Simulation summary

Within r²SCAN, an H atom (neighbours Zn at 1.61 Å (which has 3 O), Zn at 1.92 Å (4 O); nearest O at 2.48 and 2.51 Å) at interstitial H (charge -1; as H on metal; nearest metals Zn at 1.6 Å, Zn at 1.9 Å, In at 2.5 Å, Zn at 2.7 Å and In at 2.8 Å) in amorphous InGaZnO₄ quenched at 3 K/ps (remark: such values missed their lab check, which had only other elements; a learned potential made the glass; usually not the lowest form at this charge; includes a lasting rearrangement of the glass) is found to have a ²H QCC (C_Q) of 0.055 MHz and a quadrupolar asymmetry parameter η_Q of 0.16.